| formula | symmetry | system | method | surface energy γ [J/m²] |
|---|---|---|---|---|
| monoclinic CoCrSi2 | P2_1 | (001) face, 13.7 Å thin film | MACE-MPA-0 (machine-learned potential) | 2.06 |
| trigonal AlIn2Sb3 | P3m1 | (11-20) face, 6.8 Å thin film | DFT (r2SCAN) | 0.51 |
| SiGeN2O | P21 | (100) surface, 4.8 Å film | SevenNet-0+D3(BJ) (machine-learned potential) | 1.80 |
| Rh (rhodium) | - | (311) face, 3.4 Å thin film | MEAM (force field) | 2.66 |